First-principles data

CaS (100)/Cu3TaSe4 (100) by r2SCAN+rVV10 with HSE06 band edges -> valence offset (film less substrate) -0.0891 eV, conduction offset (film less substrate) 0.912 eV
ZnSe (110)/Ga2AsP (100) [zincblende (110)] by r2SCAN+rVV10 with HSE06 band edges -> valence offset (film less substrate) -0.820 eV, conduction offset (film less substrate) -0.238 eV
MgCl2 (0001)/IrF3 (0001) by r2SCAN+rVV10 with HSE06 band edges -> valence offset (film less substrate) -3.23 eV, conduction offset (film less substrate) 0.542 eV
LiCl (100)/Y2O3 (110), lattice match 2 by r2SCAN+rVV10 with HSE06 band edges -> valence offset (film less substrate) -0.275 eV, conduction offset (film less substrate) 1.94 eV
Pmc21 AlInN2(010) [wurtzite (10-10)] on R-3c Ga2O3(01-12) by r2SCAN+rVV10 with HSE06 band edges -> valence offset (film less substrate) 1.74 eV, conduction offset (film less substrate) -0.379 eV
Fm-3m SrF2(111) on Fm-3m Cs2SnCl6(111) by r2SCAN+rVV10 with HSE06 band edges -> valence offset (film less substrate) -0.995 eV, conduction offset (film less substrate) 4.16 eV
MgO (100)/MgSe (100) by r2SCAN+rVV10 with HSE06 band edges -> valence offset (film less substrate) -1.57 eV, conduction offset (film less substrate) 2.58 eV
AlNbO4 (20-1)/SrN2O6 (100) by r2SCAN+rVV10 with HSE06 band edges -> valence offset (film less substrate) 2.40 eV, conduction offset (film less substrate) 1.73 eV
P-3m1 CaO2H2(0001) on P-3m1 CaZn2As2(0001) by r2SCAN+rVV10 with HSE06 band edges -> valence offset (film less substrate) -3.53 eV, conduction offset (film less substrate) 1.40 eV
PbTe (100)/RuSi (100) by r2SCAN+rVV10 with HSE06 band edges -> valence offset (film less substrate) 0.0155 eV, conduction offset (film less substrate) -0.296 eV
CaF2 (110)/K2MgH4 (001), lattice match 2 by r2SCAN+rVV10 with HSE06 band edges -> valence offset (film less substrate) -4.73 eV, conduction offset (film less substrate) 0.157 eV
NaCl (100)/Bi2Al4O9 (010), lattice match 3 by r2SCAN+rVV10 with HSE06 band edges -> valence offset (film less substrate) -0.138 eV, conduction offset (film less substrate) 2.69 eV
KI (100)/K2PdCl4 (001) by r2SCAN+rVV10 with HSE06 band edges -> valence offset (film less substrate) 1.59 eV, conduction offset (film less substrate) 3.26 eV
Ar (100)/Ag2ZnSnS4 (001) by r2SCAN+rVV10 with HSE06 band edges -> valence offset (film less substrate) -5.53 eV, conduction offset (film less substrate) 3.56 eV
BaF2 (110)/YF3 (010) by r2SCAN+rVV10 with HSE06 band edges -> valence offset (film less substrate) -0.0632 eV, conduction offset (film less substrate) -1.54 eV
P-3m1 MgBr2(0001) on I-42m Ag2BaGeS4(100) by r2SCAN+rVV10 with HSE06 band edges -> valence offset (film less substrate) -2.69 eV, conduction offset (film less substrate) 1.14 eV
LiCl (100)/CdP2 (100) by r2SCAN+rVV10 with HSE06 band edges -> valence offset (film less substrate) -3.40 eV, conduction offset (film less substrate) 2.38 eV
Fm-3m CaF2(111) on Pnma SrY2O4(001) by r2SCAN+rVV10 with HSE06 band edges -> valence offset (film less substrate) -3.28 eV, conduction offset (film less substrate) 0.912 eV
MgAs4 (101)/tetragonal GeO2 (100) by r2SCAN+rVV10 with HSE06 band edges -> valence offset (film less substrate) 3.59 eV, conduction offset (film less substrate) 1.24 eV
P63/m Si3N4(11-20) on P42/mnm MnO2(100) by r2SCAN+rVV10 with HSE06 band edges -> valence offset (film less substrate) 0.990 eV, conduction offset (film less substrate) 5.01 eV
TiCoSb (110)/Ca3PN (110) by r2SCAN+rVV10 with HSE06 band edges -> valence offset (film less substrate) -0.407 eV, conduction offset (film less substrate) -0.626 eV
P63mc CdS(10-10) on I41/amd LuPO4(100) by r2SCAN+rVV10 with HSE06 band edges -> valence offset (film less substrate) 2.86 eV, conduction offset (film less substrate) -3.24 eV
Cu2CdSiSe4 (010)/SrAgP (10-10) by r2SCAN+rVV10 with HSE06 band edges -> valence offset (film less substrate) -1.48 eV, conduction offset (film less substrate) -0.853 eV
Pnma Tl2BeF4(011) on P4mm BaTiO3(100) by r2SCAN+rVV10 with HSE06 band edges -> valence offset (film less substrate) -0.439 eV, conduction offset (film less substrate) 1.34 eV
SrCl2 (110)/ferroelectric orthorhombic ZrO2 (110), lattice match 4 by r2SCAN+rVV10 with HSE06 band edges -> valence offset (film less substrate) -0.197 eV, conduction offset (film less substrate) 0.950 eV
P42/mnm ZnF2(100) on Pnma CaSnO3(001) by r2SCAN+rVV10 with HSE06 band edges -> valence offset (film less substrate) -1.18 eV, conduction offset (film less substrate) 0.762 eV
Gd2Ti2O7 (110)/KZnF3 (110) by r2SCAN+rVV10 with HSE06 band edges (remark: 4f levels left out) -> valence offset (film less substrate) 2.08 eV, conduction offset (film less substrate) 0.189 eV
hexagonal Si3N4 (10-10)/GaAs (110) by r2SCAN+rVV10 with HSE06 band edges -> valence offset (film less substrate) -1.22 eV, conduction offset (film less substrate) 3.26 eV
CaF2 (110)/RbPrSe2 (10-14), lattice match 3 by r2SCAN+rVV10 with HSE06 band edges (remark: 4f levels left out) -> valence offset (film less substrate) -4.63 eV, conduction offset (film less substrate) 2.35 eV
P42/mnm GeO2(110) on F-43m CdS(110) by r2SCAN+rVV10 with HSE06 band edges -> valence offset (film less substrate) -2.24 eV, conduction offset (film less substrate) -0.596 eV
P212121 Ag2SiO3(001) on Fd-3m Si(110) by r2SCAN+rVV10 with HSE06 band edges -> valence offset (film less substrate) -0.980 eV, conduction offset (film less substrate) -0.0764 eV
CuAlSe2 (103)/CuInSe2 (103) by r2SCAN+rVV10 with HSE06 band edges -> valence offset (film less substrate) -0.289 eV, conduction offset (film less substrate) 1.28 eV